Simulation summary

According to HISS, C on Si's site next to Pt on Si's site in diamond cubic Si in Fd-3m (net spin 0 μB at charge 0 and 1 μB at charge -1) (remark: from an extrapolated curve; such barriers missed their lab check, and real ones can be far lower) has a classical electron capture barrier at charge 0 from the configuration coordinate diagram of 0.07 eV.
According to r2SCAN ΔSCF on r2SCAN+rVV10 geometries, an N atom (in a molecule with no bond to the surface; bonded to C and Mo; one of 2 alike) of intact adsorbed Mo(NtBu)2(NMe2)2 on surface-hydroxylated (0001) α-Al2O3 (areal density of bridging OH = 15.3 nm⁻²) (θ = 0.73 nm⁻²) (remark: not checked against measurements) has a core-level N 1s binding-energy shift (relative to N bonded to C and Mo in gaseous Mo(NtBu)2(NMe2)2) of -0.61 eV, an initial-state part of the N 1s shift (relative to N bonded to C and Mo in gaseous Mo(NtBu)2(NMe2)2) of 0.02 eV and a final-state (screening) part of the N 1s shift (relative to N bonded to C and Mo in gaseous Mo(NtBu)2(NMe2)2) of -0.63 eV.
According to r2SCAN, O interstitial in low-density amorphous InGaZnO4 (5.53 g/cm³) (site hosting a peroxo group at defect charge 0, one O having Zn and In neighbors at 1.96 and 2.13 Å respectively, its partner three In at 2.18, 2.24 and 2.33 Å) (remark: a learned potential made the glass; not checked against measurements, and a related check on crystals missed; a single hole may be bound too weakly; one site in one model; includes a lasting rearrangement of the glass) has an acceptor level (-/0) below Ec of 0.52 eV, an acceptor level (-/0) above Ev of 0.88 eV and a double acceptor level (2-/-) above Ev of 0.41 eV.
At the RPBE level, SiO2 in P42/mnm (rutile-type, tension parallel to [001] (other stress components fully relaxed)) (remark: past the first instability in r2SCAN) shows a true stress at 17.5% tensile strain of 51.8 GPa, a true stress at 20% tensile strain of 53.7 GPa, a true stress at 22.5% tensile strain of 54.6 GPa, a true stress at 25% tensile strain of 54.8 GPa, a true stress at 27.5% tensile strain of 54.0 GPa and a true stress at 30% tensile strain of 52.8 GPa.
At the PBEsol on r2SCAN geometries level, Hf migration by the vacancy mechanism in RuSi in Pm-3m (on Si's site, paired with a vacancy of Si) (remark: the same calculation in r2SCAN missed its lab check) shows an activation energy of diffusion at a fixed vacancy concentration of 3.70 eV.
According to HSE06 on r2SCAN geometries, an In atom (bonded to 6 O; 2.71 Å from the defect) at an O vacancy holding two H (charge +2; as one H on metal and a hydroxyl; the missing O was bonded to 3 In and 1 Zn; nearest metals In at 2.1 Å, In at 2.3 Å, Zn at 2.3 Å, In at 2.6 Å and Ga at 3.3 Å) in amorphous multicomponent oxide with In, Ga and Zn cations in a mole ratio of 4:1:1 (remark: such values missed their lab check, which had only other elements; a learned potential made the glass) has a quadrupole coupling constant C_Q of ¹¹⁵In of -154 MHz.
At the r2SCAN+rVV10//rev-vdW-DF2 level, CH2CH(CH2)O on Ir(100) (remark: the same calculation in rev-vdW-DF2 missed its lab check) shows a formation energy taking CH4(g), H2O(g) and H2(g) as reference states of 1.85 eV.
According to r2SCAN on HSE06 geometries, N on O's site next to N on O's site in cubic Y2O3 in Ia-3 (charge +1, spin 1/2, about C2 symmetry, nucleus: O with 4 Y at 2.21 to 2.34 Å, 3.07 Å from the atom with the most spin, mean of 2 alike) has a ¹⁷O quadrupole coupling constant of 0.65 MHz and a net unpaired spin inside the atomic Voronoi polyhedron of -0.001 electrons.
According to harmonic transition-state theory on optB88-vdW//rev-vdW-DF2, the reaction Ta((CH3)3CN)(N(CH3)2)2* → Ta((CH3)3CN)(N(CH3)2)* + N(CH3)2* on N-terminated ε-TaN(10-11) (remark: the same calculation in rev-vdW-DF2 missed its lab check on barriers) has a 200 °C forward rate constant, log10(k/s⁻¹) of 3.6, a 300 °C forward rate constant, log10(k/s⁻¹) of 5.3, a 400 °C forward rate constant, log10(k/s⁻¹) of 6.5 and a log₁₀(k_−1/s⁻¹), reverse step, per site with θ = 1 for each reacting adsorbate, T = 300 °C of 4.1.
At the RPBE//rev-vdW-DF2 level, the reaction NiCl2* → NiCl* + Cl* on Ni-terminated δ-Ni2Si(100) (axes b < a < c) precovered with 9.6 O per nm² (1.05 nm² cell) (remark: the surface itself rearranges; an adsorbed state may be short-lived; it may split as it lands; the layer has a lower arrangement that the search missed; the barrier may be too high, as the path starts above the reactants' lowest state; the layer rearranges into a higher form than its reference, and a lower one may exist; may include a further rebuilding of the surface; the saddle is mainly another motion than the bond's breaking) shows an activation energy (Ea) relative to the adsorbed reactant state of 0.78 eV.
At the r2SCAN+rVV10 level, the band of the antisymmetric C-H stretch of CH2 bonded to C and S (mixed with the antisymmetric C-H stretch of CH3 bonded to C; one mode per cell) at the reacting site after the step EtSH → SEt* + H* (EtSH dissociates at a bond to H) on clean W(110) (slab model with a cell area of 1.1 nm²) (remark: such values missed their lab check in r2SCAN+rVV10; the product may have lower forms) shows a harmonic frequency of 3112 cm⁻¹, an anharmonicity-corrected wavenumber (Morse model) of 2982 cm⁻¹ and a ν̃_harm with H replaced by ²H of 2310 cm⁻¹.
At the PBEsol level, ZB Al0.67Sc0.33N:Hf,C (2.08% of cations replaced by Hf, 2.08% of anions by C) (fully relaxed, single Al31Sc16HfCN47 SQS) (remark: not checked against measurements) shows an energy above the wurtzite phase of 108.5 meV per formula unit.
At the r2SCAN level, Be_i in amorphous Ni50Ta50 (relaxation started from the biggest holes in the network, averaged over sites) (remark: not checked against measurements; a learned potential made the glass) shows an E_sol (ref. bulk Be) of -0.13 eV and a solution energy at the transition state of the lowest-barrier hop (bulk Be reference) of 1.14 eV.
At the one-shot HSE06 on r2SCAN+rVV10 orbitals and geometries level, a free-standing (001) film of 6 cation layers cut from monoclinic (P21/c) ZrO2 (2×1 cell, bare, doped with 2 Nd for Zr and 1 O vacancy per 54 Å² cell, dopants in the second cation layer) (remark: not checked against measurements; includes a lasting rearrangement of the host) shows an E_sol(Nd), hexagonal Nd2O3 consumed, monoclinic ZrO2 released of -0.291 eV per Nd.
According to r2SCAN+rVV10, an unsupported 5-cation-layer (111) slab cleaved from ferroelectric o-Hf0.5Zr0.5O2 (Pca21) (alternating hafnium and zirconium planes, polar along c, oxygen atoms added in peroxide form, 4 for every 45 Å² of each face) (remark: not checked against measurements) has a bulk-referenced out-of-plane strain between cation planes 2 and 3 (labeled from the face with positive bound polarization charge) of 0.7 %, a bulk-referenced out-of-plane strain between cation planes 3 and 4 (labeled from the face with positive bound polarization charge) of 1.3 % and a bulk-referenced out-of-plane strain between cation planes 4 and 5 (labeled from the face with positive bound polarization charge) of 5.1 %.
At the r2SCAN level, oxygen interstitial (O_i) in amorphous In-Zn oxide with In:Zn = 1:3 (at a site where it rests at charge 0 as a peroxide ion, with O bonded to Zn at 1.94 Å, Zn at 2.09 Å, In at 2.42 Å, and O bonded to Zn at 2.01 Å, In at 2.16 Å, Zn at 2.50 Å) (remark: a learned potential made the glass; not checked against measurements, and a related check on crystals missed; a single hole may be bound too weakly; one site in one model) shows a double acceptor level (2-/-) below Ec of 0.35 eV and a double acceptor level (2-/-) above Ev of 0.52 eV.
According to B3LYP-D4/C-PCM, the intermediate in the aqueous cleavage of the In-N bond of InF2(H2O)-NHIn(OH)2(H2O) (a cluster model of InN) by H3PO4 (3 further explicit waters, etchant at 1 mol/L, a path on which the metal first binds the new group; at this point: with the bond whole and a new group other than water on the metal) has a r(In–N_leaving) of 2.192 Å.
At the r2SCAN level, Cl substituting for Al at the coincidence interface of Al3Sc(111) with N-terminated wurtzite AlN(000-1) (one solute atom per 1.16 nm², matched at 4:13 surface cells, rotated by 13.9°, AlN strained by 3.2% and 3.2%) (remark: not checked against measurements; an idealized interface, with no sites tried inside the AlN; the solute relaxes over 1 Å off that site) shows an E_seg at the most stable segregation site, relative to a substitutional site in bulk Al3Sc (negative if bound) of -2.43 eV.
According to RPBE ΔSCF on r2SCAN+rVV10 geometries, a Mo atom (bonded to 4 Ta of the surface) of reacted MoCl5 (split into Mo (on Ta) and 5 × Cl (on Ta)) on bare Ta(110) (coverage 0.81 per nm²) (remark: its lab check passed, but had no case like this; its calibration, in a metal, may not carry over; other products may be lower; less sure for a transition metal in a compound) has a BE(Mo 3d5/2) relative to the Fermi edge with single-line experimental calibration of 226.71 eV.
At the LAK on r2SCAN geometries level, an O atom (bonded to 1 In and 2 Ga; 3.46 Å from the defect) at an O vacancy holding two H (charge +2; as one H on metal and a hydroxyl; the missing O was bonded to 3 In and 1 Ga; nearest metals In at 2.0 Å, In at 2.2 Å, Ga at 2.4 Å, In at 2.8 Å and In at 3.8 Å) in a-In-Ga-O (cation ratio In:Ga = 1:1) (remark: such values missed their lab check; a learned potential made the glass) shows an oxygen-17 quadrupolar coupling C_Q of 3.94 MHz.
At the optB88-vdW//rev-vdW-DF2 level, CH2CHNH2 adsorbed on Co/Si-terminated CoSi2(110) (remark: the same calculation in rev-vdW-DF2 missed its lab check on binding energies) shows an adsorption free energy in the harmonic approximation at 200 °C and 10 Pa of -0.13 eV, an adsorption free energy in the harmonic approximation at 300 °C and 10 Pa of 0.16 eV and an adsorption free energy in the harmonic approximation at 400 °C and 10 Pa of 0.45 eV.
According to RPBE on r2SCAN geometries, the recoil ejection of Al2Cl6 from the surface of clean Al(111) surface after addition of 14.5 Cl/nm² (whole Al2Cl6 group kicked along the outward surface normal, 1 Al–Cl bond to the surface, group's Al atom 1.21 Å below the topmost atom, 0.83 nm² cell, 0 K) (remark: the same calculation in r2SCAN missed its lab check on differences between elements' cohesive energies) has an energy required to fully detach neutral Al2Cl6 without re-optimisation of either fragment of 1.28 eV.
According to PBEsol, the band of the skeletal bend at N bonded to two C, Hf and Si (mixed with the skeletal bend at Si bonded to two C, N and O; Hf-O stretch of O bonded to Hf and Si; one mode per cell) at the reacting site after the step O-H* + SiMe2(NMe2)2 → O-SiMe2(NMe2)* + HNMe2 on hydroxylated (-111)-oriented monoclinic HfO2 surface with 2.3 × 10¹⁴ terminal and 2.3 × 10¹⁴ bridging OH per cm² (slab model with a cell area of 1.3 nm²) (remark: not checked against measurements; the product may have lower forms) has an out-of-plane IR intensity per cell of 2.0 km/mol.
At the PBEsol ΔSCF on HSE06 geometries level, a Zr atom (bonded to 6 O at 2.07 to 2.28 Å; 2.2 Å from the defect's centre; 4.0 Å into the orthorhombic Hf0.5Zr0.5O2 from the interface) at an O vacancy (charge +1; spin moment 1 μB; 4.5 Å into the orthorhombic Hf0.5Zr0.5O2 from the interface) in a stack of (100)-oriented orthorhombic Hf0.5Zr0.5O2 on amorphous SiO2 (remark: atoms' shifts narrowly missed their lab check; one small model of the interface; the alloy is an ordered stand-in) shows an initial-state ΔEB of Zr 3d relative to the mean line in orthorhombic Hf0.5Zr0.5O2 without the defect of 0.10 eV.
According to r2SCAN+rVV10, a B atom (in BCl2; bonded to 2 Cl, and to F of the surface) of reacted BCl3 (split into BCl2F (with F from the slab, with no bond to the surface) and Cl (on Al)) on AlN(10-10), with one F on each top Al and one H on each top N (θ = 1.08 nm⁻²) (remark: other products may be lower) has a shortest B–Cl bond of 1.73 Å, a longest B-Cl bond distance of 1.75 Å, a r(B_ads–F_surf) of 1.33 Å and a Δz above the uppermost heavy atom of the adsorbate-free surface of 1.9 Å.
According to HSE06 on r2SCAN geometries, a Zn atom (neighbours O at 1.87, 1.88 and 1.93 Å; nearest metal Zn at 2.88 Å; 2.32 Å from the defect) at an O vacancy (charge +2; the missing O was bonded to 4 Zn; nearest metals Zn at 2.0 Å, Zn at 2.1 Å, Zn at 2.3 Å, Zn at 2.5 Å and Zn at 3.5 Å) in amorphous In-Zn oxide (In:Zn = 1:2) (remark: such values missed their lab check; a learned potential made the glass; includes a lasting rearrangement of the glass) has a QCC C_Q for Zn-67 of 54.5 MHz and a quadrupolar asymmetry parameter ηQ of 0.21.
At the PBEsol level, the band of the antisymmetric N-H stretch of weakly hydrogen-bonded NH2 bonded to Hf and Si (mixed with the N-H stretch of weakly hydrogen-bonded NH bonded to two Si; one mode per cell) at the reacting site after the step N-H* + Hf(NMe2)4 → N-Hf(NMe2)3* + HNMe2 on β-Si3N4(0001) with 6.0 NH2/nm² and 6.0 NH/nm² (slab model with a cell area of 1.5 nm²) (remark: the product may have lower forms) shows a ⟨d⟩ of the stretching bonds of 1.027 Å.
At the r2SCAN ΔSCF on r2SCAN+rVV10 geometries level, a surface Zr atom (bonded to 6 O, and to O of the adsorbate; 1.6 Å below the adsorbate-free surface's top heavy atom) beside intact adsorbed CF3COOH on hydroxylated monoclinic ZrO2 (-111) facet with 4.5 μ-OH groups per nm² (θ = 0.75 nm⁻²) (remark: its lab check passed, but had no case like this; its calibration, in a metal, may not carry over; at best metastable, as a reacted form is lower; a bond of the surface opens; less sure for a transition metal in a compound) shows a Zr 3d5/2 BE (vs. E_vac of the adsorbate-free surface, one-point calibration to experiment) of 186.32 eV.
At the PBEsol level, Au solute substituting for Nb at the edge dislocation with Burgers vector 1/2⟨111⟩ in Nb in Im-3m (b = 1/2⟨111⟩, ξ ∥ ⟨112⟩, (110) glide plane, defect repeated periodically every 8.0 Å along the line) shows a dNN(Au) in the bulk of 2.87 Å and a Lowdin charge of Au, bulk of 0.64 e.
According to r2SCAN with a full core hole, an O atom (neighbours Zn at 1.92 Å (which has 4 O), Zn at 1.92 Å (3 O), Zn at 1.99 Å (4 O), Zn at 2.08 Å (4 O)) in a-Ga-Zn-O (cation ratio Ga:Zn = 1:5) (pristine structure from quench run 5, 1 eV line broadening, absolute energy scale set by the measured peak of ZnO) (remark: not checked against measurements; a learned potential made the glass) has a X-ray absorption cross section at the single peak of the oxygen K edge of 1.25 Mb.
At the r2SCAN level, dissolved Zr in HfC in Fm-3m (rich limits set by the pure elements or spontaneous vacancies, ignoring other compounds) (remark: this method missed its lab check; this route is in doubt) shows an activation energy for Hf-vacancy-mediated diffusion at equilibrium under Hf-rich conditions, referenced to the most stable site of 13.21 eV and a C-rich equilibrium activation enthalpy of diffusion via V_Hf, with its most stable site as the zero of energy of 11.77 eV.
According to r2SCAN with semicore states, an O atom (bonded to 3 Ga at 1.80 to 2.05 Å) in a-Ga-Zn-O (cation ratio Ga:Zn = 5:1) (quenched sample no. 8, free of defects) (remark: such values missed their lab check; a learned potential made the glass) has an oxygen-17 quadrupolar coupling C_Q of -4.28 MHz.